First-principles data

| Crystal | Space group | Case | Functional | Remark | Result |
|---|---|---|---|---|---|
| ordered Sn0.5Ge0.5Se0.25S0.5Te0.25 | P1 | - | DFT (PBEsol) | - | hole mass (harmonic mean over directions) 0.827 m_e; energy relative to the Pm order with 67% unlike pairs -0.016 meV/atom |
| Ca2ZrSnO6 | P4/mmm | - | r2SCAN meta-GGA | doubtful | hole mass (harmonic mean over directions) 1.421 m_e |
| GeSi2O6 | C222 | at a pressure of 3 GPa | PBE+D3(BJ) | doubtful | hole mass (harmonic mean over directions) 2.656 m_e |
| MoBr6 | Im-3m | - | r2SCAN meta-GGA | - | hole mass (harmonic mean over directions) 2.436 m_e |
| anti-CdCl2-type Cs2O | - | - | r2SCAN meta-GGA | - | hole mass (harmonic mean over directions) 2.428 m_e |
| ordered Sn0.2Si0.8C | R3m | +1.2% isotropic strain within the (11-20) plane | GFN1-xTB (tight binding) | - | hole mass (harmonic mean over directions) 1.144 m_e; energy relative to the unstrained cell 4.509 meV/atom; mean in-plane stress, positive in tension 5.080 GPa |
| Sn3GeS8 | - | sheet, +3% uniaxial strain along a shortest lattice vector | r2SCAN meta-GGA | - | hole mass (harmonic mean over directions) 0.607 m_e; energy relative to the unstrained cell 7.331 meV/atom; uniaxial stress, positive in tension 2.021 N/m |
| ordered CdSe0.5S0.5 | P-4m2 | +2% [100] uniaxial strain, lateral dimensions fixed | DFT (PBEsol) | - | hole mass (harmonic mean over directions) 0.190 m_e; energy relative to the unstrained cell 2.257 meV/atom; uniaxial stress, positive in tension 1.641 GPa |
| ordered Sn0.5Ge0.5FI | R-3m | - | rev-vdW-DF2 | - | hole mass (harmonic mean over directions) 0.501 m_e |
| cubic CaZrO3 | Pm-3m | - | DFT-LDA | doubtful | hole mass (harmonic mean over directions) 1.220 m_e |
| SnHfO4 | P-42_1m | +1.5% uniaxial strain parallel to [110] | DFT (PBEsol) | - | hole mass (harmonic mean over directions) 1.708 m_e; energy relative to the unstrained cell 2.827 meV/atom; uniaxial stress, positive in tension 5.174 GPa |
| ordered Ga1.5Al0.5O3 | R3 | (0001) biaxial strain, ε_∥ = +3%, ε_⊥ = 0 | DFT (PBE) | - | hole mass (harmonic mean over directions) 1.748 m_e; energy relative to the unstrained cell 26.21 meV/atom; mean in-plane stress, positive in tension 13.86 GPa |
| Li6ZnO4 | P4_2/nmc | - | SCAN | - | hole mass (harmonic mean over directions) 1.931 m_e |
| Ca2HgB2O6 | R-3m | - | DFT (PBEsol) | doubtful | hole mass (harmonic mean over directions) 1.274 m_e |
| B3PSb2 | P3m1 | -1% isotropic strain within the (0001) plane | DFT-LDA | - | hole mass (harmonic mean over directions) 0.246 m_e |
| AuLi5Cl6 | R3 | +2.4% uniaxial strain along [0001] | DFT (PBE) | doubtful | hole mass (harmonic mean over directions) 5.284 m_e |
| In2GaSb3S9 | - | 2D sheet | DFT (PBEsol) | - | hole mass (harmonic mean over directions) 0.502 m_e |
| YSc2InN4 | Pmm2 | (001) biaxial strain, ε_∥ = +2%, ε_⊥ = 0 | DFT (PBEsol) | - | hole mass (harmonic mean over directions) 0.371 m_e; energy relative to the unstrained cell 13.22 meV/atom; mean in-plane stress, positive in tension 8.515 GPa |
| SnGeSeTe | Pmc21 | -2% biaxial strain in the (100) plane | r²SCAN+rVV10 | - | hole mass (harmonic mean over directions) 0.262 m_e; energy relative to the unstrained cell 3.772 meV/atom; mean in-plane stress, positive in tension -1.077 GPa |
| ordered InGa0.5Al0.5O3 | Cm | -1.2% isotropic strain within the (100) plane | r2SCAN meta-GGA | doubtful | hole mass (harmonic mean over directions) 4.437 m_e |
| ordered Ge0.5Si0.5O2 | C2 | +1.5% isotropic strain within the (001) plane | DFT-LDA | doubtful | hole mass (harmonic mean over directions) 3.140 m_e |
| InGa3Al2Sb6 | Cm | - | DFT (PBE) | - | hole mass (harmonic mean over directions) 0.073 m_e |
| ordered Sn0.5Si0.5O2 | C2 | - | PBEsol+D3(BJ) | doubtful | hole mass (harmonic mean over directions) 5.267 m_e |
| Cs2PbSe3 | C2/m | in the unit cell of Cs2SnSe3 | DFT (PBEsol) | doubtful | hole mass (harmonic mean over directions) 0.449 m_e |
| ordered InSe0.25S0.75 | P-3m1 | +1% isotropic strain within the (0001) plane | r²SCAN+D3(BJ) | - | hole mass (harmonic mean over directions) 0.290 m_e; energy relative to the unstrained cell 1.536 meV/atom; mean in-plane stress, positive in tension 0.918 GPa |
| ordered Hf0.25Zr0.75O2 | Amm2 | (001) biaxial strain, ε_∥ = -3%, ε_⊥ = 0 | r2SCAN meta-GGA | - | hole mass (harmonic mean over directions) 1.103 m_e; energy relative to the unstrained cell 42.84 meV/atom; mean in-plane stress, positive in tension -21.18 GPa |
| ordered CaW0.5Mo0.5O4 | C2 | - | GLLB-SC | - | hole mass (harmonic mean over directions) 4.493 m_e |
| AlBN2 | P3m1 | +1% isotropic strain within the (0001) plane | DFT (PBE) | - | hole mass (harmonic mean over directions) 0.815 m_e |
| ordered Cd0.5Zn0.5S | P3m1 | -0.75% uniaxial strain parallel to [1-100] | GLLB-SC | - | hole mass (harmonic mean over directions) 0.496 m_e |
| Ga3Al3NAs5 | Pmm2 | - | DFT (PBE) | - | hole mass (harmonic mean over directions) 0.142 m_e |
| ordered GaTe0.25Se0.375S0.375 | Cm | - | PBEsol+D3(BJ) | - | hole mass (harmonic mean over directions) 0.342 m_e |
| NaCu3HfSe4 | P-43m | - | DFT (PBEsol) | - | hole mass (harmonic mean over directions) 0.671 m_e |